alpha-silicon nitride, Bi atom occupying a Si lattice site, on the 6c site with 4 N neighbours at a mean 1.74 Å | HSE06 (remark: spin-orbit coupling matters here, and is left out; the host's gap may be too narrow; this method missed its lab check) | transition level above valence band (+1/-1): 2.15 eV | transition level below conduction band (+1/-1): 3.98 eV | transition level above valence band (-1/-3): 5.36 eV | transition level below conduction band (-1/-3): 0.78 eV
gas-phase abstraction from ZrF4 by CH3 to form ZrF3 and CH3F | transition-state theory with Eckart tunneling on CCSD(T)//ωB97X-D3(BJ) (remark: not checked against measurements; its basis overbinds saddles with such heavy atoms, so the barrier is probably too low) | log10 of the rate constant in cm³ molecule⁻¹ s⁻¹ (100 °C, high-pressure limit): -42.2 | log10 of the rate constant in cm³ molecule⁻¹ s⁻¹ (200 °C, high-pressure limit): -35.9 | log10 of the rate constant in cm³ molecule⁻¹ s⁻¹ (300 °C, high-pressure limit): -31.7 | log10 of the rate constant in cm³ molecule⁻¹ s⁻¹ (400 °C, high-pressure limit): -28.7
amorphous SiO2 with 4.1 OH/nm², reaction O-H* + HfCl4 → O-HfCl3* + HCl at a full inhibitor layer of (3-aminopropyl)triethoxysilane (bound by APTES + H* → SiC7H18NO2* + C2H6O; 1.4 per nm²), less one molecule per cell,, 1.45 nm² cell | r2SCAN+rVV10 (remark: one patch of a glass that a learned potential made; the slab has a lower form) | Bader charge of the reacting O atom at the transition state: -1.51 e | Bader charge of the reacting H atom at the transition state: 0.46 e | Bader charge of the reacting Hf atom at the transition state: 2.52 e | Bader charge of the reacting Cl atom at the transition state: -0.47 e
dimer-reconstructed Si(100)-(2×1) surface with each dimer atom capped by one H, etch step (*Ge)(*Si)(*SiH)SiH + H(g) → (*Si)(*SiH)SiH2 + *Ge• (H• breaking the Si-Ge back bond, from the Si side; Ge in place of one of the site's Si neighbours), 1.18 nm² cell | r2SCAN+rVV10 | zero-point correction to the reaction energy (from the separated reactants to the product): 0.19 eV
gaseous MnO2, name: manganese dioxide | ωB97X-D3(BJ) | Mn-O distance (center to ligand): 1.575 Å | O-Mn-O angle: 130 degrees
gaseous NC4H8, name: the neutral radical of the pyrrolidino ligand | ωB97M-V//ωB97X-D3(BJ) (remark: not checked against measurements) | vertical ionization energy: 8.87 eV | adiabatic ionization energy (the cation is rearranged): 5.19 eV | vertical electron affinity: 0.06 eV | anion vertical detachment energy: 0.74 eV
BH2 adsorbed on Cl-precovered Ru(0001) with 5.9 Cl atoms per nm², 1.02 nm² cell | RPBE//rev-vdW-DF2 (remark: the same calculation in rev-vdW-DF2 missed its lab check on clean surfaces) | formation energy (against BH3(g) and H2(g)): -1.53 eV | change in adsorption energy from the clean surface (positive if weaker): 0.24 eV
Ga-substituted SrHfO3 perovskite (2 Ga replacing Hf, 1 O vacancy, 8-f.u. cell), lowest arrangement found, stress-free, space group Amm2, pseudocubic axes a ≤ b ≤ c | LDA (remark: not checked against measurements; its symmetry isn't settled; includes local shifts around the defects) | mean polar displacement of Hf along a: 0.009 Å | mean polar displacement of Hf along b: 0.009 Å | mean polar displacement of Hf along c: 0.000 Å | ionic polarization from formal charges: 1.1 μC/cm²
zinc-blende SiGe, Pt atom occupying a Si lattice site, an ordered alloy, net spin 2 μB at charge 0 and 1 μB at charge -1 | HSE06 + one-dimensional multiphonon theory (remark: the same atoms are lower as another defect; the spin is unsure; from an extrapolated curve; such values missed their lab check badly, and real capture can be far faster) | direct multiphonon capture cross-section at 300 K (electron capture at charge 0): 1.6e-17 cm² | direct multiphonon capture cross-section at 150 K (electron capture at charge 0): 6.1e-19 cm² | direct multiphonon capture cross-section at 450 K (electron capture at charge 0): 5.4e-17 cm² | direct multiphonon capture coefficient at 300 K (electron capture at charge 0): 3.2e-10 cm³/s | activation energy of the capture cross-section near 300 K (electron capture at charge 0): 0.10 eV
the transition state of the gas-phase ligand exchange Al(CH3CH(CH3)O)(CH3)2 + SiH3N(CH3)2 → Al(CH3CH(CH3)O)(N(CH3)2)(CH3) + SiH3CH3, singlet path | ωB97X-D3(BJ) | Si-C distance (forming bond): 2.17 Å | Si-C Mayer bond order (forming bond): 0.64
amorphous oxide with a metal composition of In:Ga:Zn = 10:1:1, O atom (neighbours In at 2.03 Å (which has 6 O), In at 2.04 Å (6 O), In at 2.05 Å (6 O); 3.25 Å from the defect) at interstitial H (charge -1; as H on metal; nearest metals In at 1.8 Å, In at 2.1 Å, Ga at 2.9 Å, In at 3.6 Å and In at 3.7 Å) | r2SCAN ΔSCF (remark: not checked against measurements; a learned potential made the glass; usually not the lowest form at this charge; without the cell's charged background, about 0.2 eV higher per unit of positive charge) | core-level O 1s binding-energy shift (relative to its element's mean in the defect-free film): -0.83 eV
MeNH2 adsorbed on bare Rh(111), coverage 1.01 per nm², intact | vdW-DF2 | shortest bond from adsorbate N to surface Rh: 2.23 Å
reaction Ti(N(CH3)2)3Cp(g) + 1/2 [AlCl3]2(g) + 7/2 H2(g) → TiAl(s) + CpH(g) + 3 HN(CH3)2(g) + 3 HCl(g) | rev-vdW-DF2 (remark: this method missed its lab check, putting depositions too far uphill) | electronic reaction energy: 5.12 eV | reaction free energy with each gas at 1 bar (200 °C): 3.65 eV | reaction free energy with each gas at 1 bar (300 °C): 3.29 eV | reaction free energy with each gas at 1 bar (400 °C): 2.94 eV
amorphous gallium zinc oxide with an atomic Ga:Zn ratio of 5:1, O atom (bonded to 3 Ga; to 2 Ga without the defect; 2.97 Å from the defect) at an O vacancy (charge 0; the missing O was bonded to 3 Ga; nearest metals Ga at 1.4 Å, Ga at 1.5 Å, Ga at 2.1 Å, Ga at 3.2 Å and Ga at 3.3 Å) | HSE06 on r2SCAN geometries (remark: such values missed their lab check; a learned potential made the glass) | quadrupole coupling C_Q of ¹⁷O: 6.36 MHz
the reaction H2O* + Br* → HBr* + OH* on Mo(321) | rev-vdW-DF2 | O-H distance in the transition state (breaking bond): 1.73 Å | H-Br distance in the transition state (forming bond): 1.52 Å | magnitude of the transition state's imaginary frequency (rigid slab): 72 cm-1 | net Bader charge on the adsorbate in the transition state: -0.63 e | zero-point correction to the forward barrier: -0.12 eV
clean AlN(0001)-(2×2) surface with Al adatoms, neutral In atom on Al's site, 1.00 nm² cell | r2SCAN+rVV10 | Hirshfeld charge of the In atom (in an adatom's place): -0.03 e | Hirshfeld charge of the In atom (in the top atomic layer (a site that bears an adatom)): 0.28 e | Hirshfeld charge of the In atom (in the top atomic layer (a threefold site)): 0.38 e | Hirshfeld charge of the In atom (in the third atomic layer): 0.55 e | Hirshfeld charge of the In atom (in the fifth atomic layer): 0.56 e
cubic diamond (carbon), complex formed by a substitutional O atom and a substitutional N atom, charge -1, atom: C with 1 O at 1.37 Å and 3 C at 1.51 to 1.58 Å, 1.4 Å from the defect | PBEsol ΔSCF on r2SCAN geometries (remark: such values missed their lab check) | core-level C 1s binding-energy shift (relative to the perfect crystal): 0.42 eV
interstitial Ru impurity in carbon-doped silicon oxide (SiCOH) with 2 CH3 per 3 Si, charge +1, mean over cells | HSE06 on r2SCAN geometries (remark: not checked against measurements; the glass is a bond-switching model) | barrier to migrate 10 Å from its lowest site: 0.61 eV
HfO2(-111) (monoclinic, fluorinated, 18.3 F/nm²), one impact of a neutral 35 eV Ar atom, incident along the normal, aimed at a point 0.1 Å from the highest Hf atom, on a line that passes 0.54 Å from F 1.8 Å above the top and 0.10 Å from Hf at the top, slab at 0 K, depths below the host's highest atom, negative above it | r2SCAN molecular dynamics (remark: one trajectory, not a mean) | distance from the projectile to its nearest atom (at 1 fs): 3.22 Å | distance from the projectile to its nearest atom (at 6 fs): 2.58 Å | distance from the projectile to its nearest atom (at 11 fs): 1.96 Å | distance from the projectile to its nearest atom (at 16.5 fs): 1.51 Å | distance from the projectile to its nearest atom (at 19.1 fs): 1.49 Å | distance from the projectile to its nearest atom (at 24.9 fs): 1.97 Å
SiCl4 on non-crystalline Al2O3 with 7.2 F per nm², coverage 0.90 per nm², intact | HSE06-D3//r2SCAN+rVV10 (remark: not checked against measurements; one small patch, and a learned potential made the glass; the surface is metastable, as it has a lower form) | adsorption energy (negative if bound): -0.74 eV
Ta2Si in I4/mcm, Ta vacancy | RPBE (remark: the same calculation in r2SCAN missed its lab check on diffusion in compounds) | effective formation energy (stoichiometric crystal at 300 °C): 2.48 eV
gas-phase reaction Al(OiPr)3 + HF → AlF(OiPr)2 + iPrOH | ωB97M-V//PBE0-D3(BJ) (remark: not checked against measurements) | reaction enthalpy at 298 K: -42.2 kJ/mol | Gibbs energy of reaction at 298 K and 1 bar: -58 kJ/mol | Gibbs energy of reaction at 500 K and 1 bar: -72 kJ/mol | Gibbs energy of reaction at 700 K and 1 bar: -85 kJ/mol
amorphous Ta2O5 with 4.7 OH/nm², inhibitor layer of butylphosphonic acid (bound by BuPO3H2 + OH* → PC4H10O3* + H2O), 1.27 nm² cell | HSE06-D3(BJ)//r2SCAN+rVV10 (remark: r2SCAN+rVV10 missed its lab check on layers' densities and losses; one patch of a glass that a learned potential made; sensitive to the site; the slab has a lower form) | saturation coverage (until sites run out or further molecules gain over 1.2 eV less than the first): 4.7 molecules per nm²
single N-for-O substitution in an amorphous oxide with cation composition In:Ga:Zn = 2:1:3, at an O site originally bonded to Ga at 1.86 Å, Zn at 1.99 Å, Zn at 2.07 Å, In at 2.24 Å | r2SCAN (remark: a learned potential made the glass; not checked against measurements, and a related check on crystals missed; one site in one model) | transition level above valence band (+1/-1): 0.10 eV